First-principles data

B2GP-PLYP-D3(BJ)//ωB97X-D3(BJ) run on gaseous MnF3, name: manganese trifluoride (remark: not checked against measurements; the double hybrid and the other functionals disagree; spin-contaminated; an electronic state is unsure) finished: vertical ionization energy = 13.66 eV
r²SCAN with half a core hole run on reduced-density amorphous InGaZnO₄ (ρ = 5.24 g cm⁻³), O atom (neighbours Ga at 1.85 Å (which has 4 O), Ga at 1.91 Å (5 O), Ga at 1.92 Å (4 O)), pristine, quenched model 2, 1 eV broadening, energies calibrated against the measured ZnO peak (remark: not checked against measurements; a learned potential made the glass) finished: peak cross-section of the O K-edge absorption (1st of 4 peaks) = 1.24 Mb, peak cross-section of the O K-edge absorption (2nd of 4 peaks) = 1.23 Mb, peak cross-section of the O K-edge absorption (3rd of 4 peaks) = 0.69 Mb, peak cross-section of the O K-edge absorption (4th of 4 peaks) = 0.43 Mb
r²SCAN-D4//ωB97X-D3(BJ) run on the gas-phase dissociative ionization e⁻ + Zn(CF3) → Zn⁺ + CF3 + 2 e⁻ (remark: not checked against measurements) finished: thermochemical threshold energy at 0 K = 10.18 eV
optB88-vdW//rev-vdW-DF2 run on decomposition HI* → H* + I* on the Si-terminated RhSi(011) slab (MnP prototype, axes b < a < c) (remark: the same calculation in rev-vdW-DF2 missed its lab check; the saddle is mainly another motion than the bond's breaking) finished: activation barrier from the adsorbed reactant = 0.18 eV, energy of the transition state relative to the gas-phase reactant = -0.32 eV